Calculated properties

* orthorhombic NiCoSi2 (space group #31), (010) facet, 5.2 Å slab: LDA specific surface energy 3.16 J m-2
* AlB2-type Ga2Ca, (11-20) facet, 10.8 Å slab: r2SCAN electron work function 4.12 eV
* tetragonal NbTiZr2Ba4O12 (space group #139): PBE volume 14.4 Å3/atom
* Cu5Ni, slab model of the (010) surface, film thickness ~11 Å: PBEsol DOS within ~0.2 eV of E_F 0.410 states/eV per atom
* tetragonal TaTiO4 (space group #109), (110) facet, 9.5 Å slab: PBEsol mean nearest-neighbor separation 1.900 Å, z_max − z_min of the slab's atomic positions 9.027 Å, minimum nearest-neighbour distance 1.820 Å
* monoclinic TiWHf2C4 (space group #12), (010) facet, 6.4 Å slab: PBE mean nearest-neighbor separation 2.078 Å, z_max − z_min of the slab's atomic positions 4.767 Å, minimum nearest-neighbour distance 1.993 Å
* carbon (C), substitutional O (O_{C}) in a sheet, sublattice concentration 1/32: PBEsol conduction band minimum below the vacuum level 3.55 eV
* orthorhombic Ir2TiWO8 (space group #71), neutral H interstitial defect (H_{i}), simulation box of 24 atoms: r2SCAN DOS within ~0.4 eV of E_F 0.227 states/eV per atom
* rhombohedral antimony trisulfide (Sb2S3) (space group #166), Sb-site Pb (Pb_{Sb}), 7.14% Pb-doped, under -0.5% (0001) epitaxial strain: PBE+D3(BJ) calculated largest energy gap near the Fermi level 0.330 eV, calculated electronic gap between occupied and empty levels 0.000 eV; vs lab value: undoped Sb2S3 (orthorhombic, Pnma): band gap = 1.7 eV (300 K)
* Ti2SnSiO8 (space group I-4m2): PBE+U volume 11.4 Å3/atom
* hexagonal ordered Ta0.25Nb0.75N (space group #187): MACE-MPA-0 (machine-learned potential) G_Hill 181.8 GPa, Hill Young's modulus E_H 464.1 GPa, elastic tensor component C11 612.4 GPa, elastic tensor component C12 214.2 GPa, elastic tensor component C13 226.6 GPa, elastic tensor component C33 561.1 GPa
* monoclinic CsSbO2 (space group #15), (001) facet, 4.7 Å slab: BLYP+D3 ionization potential (IP) 3.74 eV